{"compound": "rhombohedral InAlS3", "space_group": "R-3", "method": "WC", "calculated maximum gap around the Fermi energy [eV]": 1.167, "calculated HOMO-LUMO energy gap ΔEHL [eV]": 1.167}
{"compound": "orthorhombic MgSiN2", "space_group": "Pna2_1", "system": "(100)-oriented surface, d_slab = 13.3 Å", "method": "PET-MAD-S 1.6 (machine-learned potential)", "surface energy σ [J/m²]": 2.05}
{"compound": "orthorhombic TiNiSi2", "space_group": "Pmn2_1", "method": "r2SCAN+rVV10", "near-Fermi-level density of states (DOS, window half-width ≈ 0.2 eV) [states/eV per atom]": 0.317}
{"compound": "C-type Gd2O3", "method": "DFT-r2SCAN", "largest on-site spin moment [μB]": 6.854}
{"compound": "GaSb", "space_group": "I-4m2", "system": "neutral Ga vacancy, under +3% of biaxial strain in the (001) plane, 32-atom cell, Ga-rich", "method": "DFT-PBE", "remark": "doubtful: it includes the strain energy of another functional's geometry", "formation energy E_f [eV]": 1.84}
{"compound": "In", "space_group": "Im-3m", "system": "(111) surface, 4.3 Å film", "method": "CHGNet 0.3.0 (machine-learned potential)", "remark": "doubtful", "surface energy σ [J/m²]": 0.19, "experimental value": "In (I4/mmm): mean surface energy 0.63 J/m² (generally measured just below melting point)"}
{"compound": "monoclinic ordered Hf0.5Zr0.5O2", "space_group": "Pc", "system": "(010)-oriented surface, d_slab = 10.1 Å", "method": "HSE06@PBE", "ionisation energy [eV]": 8.23}
{"compound": "orthorhombic ordered In0.5Al0.5As0.5Sb0.5", "space_group": "P222_1", "system": "(110)-oriented surface, d_slab = 13.1 Å", "method": "DFT (LDA)", "ionisation energy [eV]": 5.09}